DFT results

monoclinic ZrO2 [P21/c], Mn on Zr's site, charge +1, spin 2, about C1 symmetry, nucleus: O with 1 Mn at 1.83 Å and 2 Zr at 2.13 to 2.20 Å, 1.83 Å from the atom with the most spin by DD-PBE0 on HSE06 geometries => isotropic hyperfine parameter a for ¹⁷O -3.10 MHz, ¹⁷O anisotropic HFCC A$_{aniso}$ (A∥ = A$_{iso}$ + 2A_aniso) -5.46 MHz, ¹⁷O quadrupole coupling constant -3.95 MHz, local spin population from Voronoi analysis 0.119 electrons
anatase (titanium dioxide), substitutional vanadium on the Ti site, charge -1, spin 1, about C2v symmetry, nucleus: O with 1 V at 1.93 Å and 2 Ti at 1.94 to 1.95 Å, 1.93 Å from the atom with the most spin by PBEsol on HSE06 geometries => isotropic hyperfine parameter a for ¹⁷O 2.18 MHz, ¹⁷O anisotropic HFCC A$_{aniso}$ (A∥ = A$_{iso}$ + 2A_aniso) -2.33 MHz, ¹⁷O quadrupole coupling constant 0.02 MHz, local spin population from Voronoi analysis -0.009 electrons
monoclinic hafnium oxide [#14], Li$_\text{i}$–Si$_\text{Hf}$ pair, charge 0, spin 1/2, about C1 symmetry, nucleus: O with 1 Si at 1.64 Å and 2 Hf at 2.10 to 2.19 Å, 1.64 Å from the atom with the most spin by PBEsol on HSE06 geometries (remark: this charge is never the stable one) => isotropic hyperfine parameter a for ¹⁷O -53.4 MHz, ¹⁷O anisotropic HFCC A$_{aniso}$ (A∥ = A$_{iso}$ + 2A_aniso) -8.60 MHz, ¹⁷O quadrupole coupling constant -2.87 MHz, local spin population from Voronoi analysis 0.053 electrons
zircon-type hafnium silicate, La$_\text{Hf}$–F$_\text{O}$ pair, charge -1, spin 1/2, about Cs symmetry, nucleus: O with 1 Si at 1.64 Å and 2 Hf at 2.12 to 2.17 Å, 2.88 Å from the atom with the most spin by HSE06 (remark: this charge is never the stable one) => isotropic hyperfine parameter a for ¹⁷O -65.7 MHz, ¹⁷O anisotropic HFCC A$_{aniso}$ (A∥ = A$_{iso}$ + 2A_aniso) -7.64 MHz, ¹⁷O quadrupole coupling constant -2.70 MHz, EFG asymmetry parameter η 0.74, local spin population from Voronoi analysis 0.068 electrons, s-projected spin magnetization within the atom's PAW sphere 0.007 electrons
HZO [#7], V$_\text{O}$–Si$_\text{Hf}$ pair, polar orthorhombic phase, Hf and Zr in alternate (001) planes, charge -1, spin 1/2, on the O site with 2 Hf and 1 Zr at a mean 2.11 Å, about C1 symmetry, nucleus: O with 2 Zr at 2.05 to 2.13 Å and 1 Hf at 2.09 Å, 3.04 Å from the atom with the most spin by HSE06 => isotropic hyperfine parameter a for ¹⁷O -9.43 MHz, ¹⁷O anisotropic HFCC A$_{aniso}$ (A∥ = A$_{iso}$ + 2A_aniso) -1.18 MHz, ¹⁷O quadrupole coupling constant 1.58 MHz, EFG asymmetry parameter η 0.72, local spin population from Voronoi analysis 0.019 electrons, s-projected spin magnetization within the atom's PAW sphere 0.001 electrons
theta-alumina [#12], Mg$_\text{Al}$–F$_\text{O}$ pair, charge -1, spin 1/2, on the O site with 3 Al at a mean 1.83 Å and the Al site with 6 O at a mean 1.93 Å, about C1 symmetry, nucleus: O with 4 Al at 1.80 to 1.98 Å, 1.8 Å from the atom with the most spin by r2SCAN on HSE06 geometries (remark: this charge is never the stable one; in a test radical the isotropic part was over 25% off the all-electron value) => isotropic hyperfine parameter a for ¹⁷O -78.5 MHz, ¹⁷O anisotropic HFCC A$_{aniso}$ (A∥ = A$_{iso}$ + 2A_aniso) -5.18 MHz
β-gallium oxide [#12], Li$_\text{i}$–Zn$_\text{Ga}$ pair, charge +2, spin 1, on the Ga site with 4 O at a mean 1.84 Å, about Cs symmetry, nucleus: O with 1 Li at 1.89 Å and 2 Ga at 1.89 to 2.02 Å, with the most spin, mean of 2 alike by r2SCAN on HSE06 geometries (remark: in a test radical the isotropic part was over 25% off the all-electron value) => isotropic hyperfine parameter a for ¹⁷O -54.1 MHz, ¹⁷O anisotropic HFCC A$_{aniso}$ (A∥ = A$_{iso}$ + 2A_aniso) -54.2 MHz
antiferrodistortive strontium titanate, point defect Ru$_\text{Ti}$, charge -1, spin 1/2, about C4h symmetry, nucleus: O with 1 Ti at 1.89 Å, 1 Ru at 2.00 Å and 3 Sr at 2.68 to 2.85 Å, 2.0 Å from the atom with the most spin, mean of 4 alike by r2SCAN on HSE06 geometries (remark: some of the distortion may be the host's own; in a test radical the isotropic part was over 25% off the all-electron value) => isotropic hyperfine parameter a for ¹⁷O -5.97 MHz, ¹⁷O anisotropic HFCC A$_{aniso}$ (A∥ = A$_{iso}$ + 2A_aniso) -7.40 MHz
magnesium oxide, V$_\text{Mg}$–Ga$_\text{Mg}$ pair, charge +2, spin 3/2, about C2v symmetry, nucleus: O with 6 Mg at 2.09 to 2.14 Å, 5.12 Å from the atom with the most spin, mean of 2 alike by HSE06 => isotropic hyperfine parameter a for ¹⁷O -0.74 MHz, ¹⁷O anisotropic HFCC A$_{aniso}$ (A∥ = A$_{iso}$ + 2A_aniso) -1.86 MHz, ¹⁷O quadrupole coupling constant -0.83 MHz, EFG asymmetry parameter η 0.31, local spin population from Voronoi analysis 0.031 electrons, s-projected spin magnetization within the atom's PAW sphere 0.001 electrons
InGaZnO4 [P2/m], W on In's site, Ga and Zn ordered in rows, charge +1, spin 1, on the In site with 6 O at a mean 2.19 Å, about C2h symmetry, nucleus: O with 1 W at 2.02 Å, 1 Zn at 2.04 Å and 2 In at 2.19 to 2.25 Å, 2.02 Å from the atom with the most spin, mean of 4 alike by HSE06 (remark: sensitive to the k-mesh) => isotropic hyperfine parameter a for ¹⁷O -0.80 MHz, ¹⁷O anisotropic HFCC A$_{aniso}$ (A∥ = A$_{iso}$ + 2A_aniso) -2.71 MHz, ¹⁷O quadrupole coupling constant 0.66 MHz, EFG asymmetry parameter η 0.68, local spin population from Voronoi analysis 0.048 electrons, p contribution to the site's PAW-sphere spin magnetisation 0.003 electrons
zinc oxide, Sn$_\text{Zn}$–Ag$_\text{Zn}$ pair, charge +2, spin 1/2, about C1 symmetry, nucleus: O with 2 Zn at 1.95 to 1.99 Å, 1 Ag at 2.08 Å and 1 Sn at 2.15 Å, 2.08 Å from the atom with the most spin by DD-PBE0 on HSE06 geometries => isotropic hyperfine parameter a for ¹⁷O -13.9 MHz, ¹⁷O anisotropic HFCC A$_{aniso}$ (A∥ = A$_{iso}$ + 2A_aniso) -14.4 MHz, ¹⁷O quadrupole coupling constant -0.73 MHz, local spin population from Voronoi analysis 0.084 electrons
alpha-quartz SiO2 [P3221], Be on Si's site, charge -1, spin 1/2, about C1 symmetry, nucleus: O with 2 Si at 1.61 to 1.62 Å, 2.66 Å from the atom with the most spin by PBEsol on HSE06 geometries => isotropic hyperfine parameter a for ¹⁷O -8.52 MHz, ¹⁷O anisotropic HFCC A$_{aniso}$ (A∥ = A$_{iso}$ + 2A_aniso) -2.57 MHz, ¹⁷O quadrupole coupling constant -5.22 MHz, local spin population from Voronoi analysis 0.016 electrons
rutile GeO2 [P42/mnm], Cr on Ge's site, charge +1, spin 1/2, about D2h symmetry, nucleus: O with 1 Cr at 1.84 Å and 2 Ge at 1.90 to 1.96 Å, 1.84 Å from the atom with the most spin, mean of 4 alike by DD-PBE0 on HSE06 geometries => isotropic hyperfine parameter a for ¹⁷O 9.19 MHz, ¹⁷O anisotropic HFCC A$_{aniso}$ (A∥ = A$_{iso}$ + 2A_aniso) 11.0 MHz, ¹⁷O quadrupole coupling constant 3.62 MHz, local spin population from Voronoi analysis -0.059 electrons
cubic yttrium oxide, Si$_\text{Y}$–Ge$_\text{Y}$ pair, charge +1, spin 1/2, on the Y site with 6 O at a mean 2.28 Å and the Y site with 6 O at a mean 2.28 Å, about C1 symmetry, nucleus: O with 1 Ge at 1.89 Å and 3 Y at 2.37 to 2.47 Å, 1.89 Å from the atom with the most spin by HSE06 (remark: this charge is never the stable one) => isotropic hyperfine parameter a for ¹⁷O -63.9 MHz, ¹⁷O anisotropic HFCC A$_{aniso}$ (A∥ = A$_{iso}$ + 2A_aniso) -16.9 MHz, ¹⁷O quadrupole coupling constant -5.03 MHz, EFG asymmetry parameter η 0.33, local spin population from Voronoi analysis 0.107 electrons, s-projected spin magnetization within the atom's PAW sphere 0.008 electrons